First-principles data

crystal & system & method & remark & stable charge across the gap of amorphous InGaZnO4 [e] \\
\hline
Sn_Ga-H complex near the a-HfO$_{2}$/a-InGaZnO$_{4}$ interface & 2.4 Å from interface 2 on the amorphous InGaZnO$_{4}$ side & r2SCAN & one site in one model; shallow levels aren't counted & 2 \\
single oxygen vacancy co-decorated with H and F near the amorphous SiO$_{2}$/amorphous InGaZnO$_{4}$ heterointerface & 2.2 Å from interface 1 on the amorphous InGaZnO$_{4}$ side & HSE06 & one site in one model; shallow levels aren't counted & 2 \\